Computed values

GaBNAs [Pmc21] by LDA -> volume 12.4 Å³/atom
orthorhombic K3F2Br [Immm, No. 71], +1.5% uniaxial strain along [100] by r²SCAN+rVV10 -> volume 24.7 Å³/atom
tetragonal NaH4WNS4 [I-4, No. 82] by HSE06+D3 -> volume 18.8 Å³/atom
orthorhombic Ti3NbC2N2 [Cmmm, No. 65] by AM05 -> volume 9.9 Å³/atom
FrRbK2OBr2 [I4mm] by PET-MAD-S 1.6+D3(BJ) (machine-learned potential) -> volume 35.0 Å³/atom
TiNbMo4 [P-3m1] by r²SCAN+SOC -> volume 16.0 Å³/atom
tetragonal HfGe5N8 [I-4, No. 82] by MS-PBEl -> volume 12.0 Å³/atom
tetragonal YSc2GaC [P4/mmm, No. 123] by PBEsol -> volume 19.0 Å³/atom
triclinic Cd2SnPbPSb3 [P1, No. 1] by HISS -> volume 32.4 Å³/atom
tetragonal TiNbSi2As2 [P4mm, No. 99] by PBEsol -> volume 15.6 Å³/atom
trigonal HfNbSi2C4 [P3m1, No. 156] by r2SCAN -> volume 12.7 Å³/atom
cubic AgSnSb [F-43m, No. 216], +0.75% uniaxial strain along [001] by PBEsol -> volume 25.5 Å³/atom